DFT results

amorphous Ga-Zn oxide (Ga:Zn = 1:5), Zn atom (bonded to 4 O; 3.88 Å from the defect) at an O vacancy (charge +2; the missing O was bonded to 4 Zn; nearest metals Zn at 2.3 Å, Zn at 2.4 Å, Zn at 2.6 Å, Zn at 3.3 Å and Zn at 3.4 Å) | HSE06 on r2SCAN geometries (remark: such values missed their lab check; a learned potential made the glass) | quadrupole coupling C_Q of ⁶⁷Zn: -23.8 MHz
amorphous indium zinc oxide with an atomic In:Zn ratio of 1:3, Zn atom (bonded to 4 O at 1.96 to 2.15 Å), quenched structure 5, no defects | HSE06 on r2SCAN geometries (remark: such values missed their lab check; a learned potential made the glass) | quadrupole coupling C_Q of ⁶⁷Zn: 22.1 MHz
a-InGaZnO (In:Ga:Zn = 1:1:2), Zn atom (bonded to 4 O; 3.53 Å from the defect) at an O vacancy (charge +2; the missing O was bonded to 1 Ga and 3 Zn; nearest metals Zn at 1.7 Å, Zn at 2.4 Å, Ga at 2.4 Å, Zn at 3.0 Å and Ga at 3.3 Å) | LAK on r2SCAN geometries (remark: such values missed their lab check; a learned potential made the glass; includes a lasting rearrangement of the glass) | quadrupole coupling C_Q of ⁶⁷Zn: -16.3 MHz
amorphous indium zinc oxide with an atomic In:Zn ratio of 1:2, Zn atom (bonded to 3 O and 1 H; to 4 O without the defect; 1.65 Å from the defect) at an O vacancy holding one H (charge +1; as H on metal; the missing O was bonded to 3 Zn; nearest metals Zn at 1.7 Å, Zn at 1.8 Å, Zn at 2.7 Å, Zn at 2.9 Å and Zn at 3.2 Å) | HSE06 on r2SCAN geometries (remark: such values missed their lab check; a learned potential made the glass) | quadrupole coupling C_Q of ⁶⁷Zn: 11.1 MHz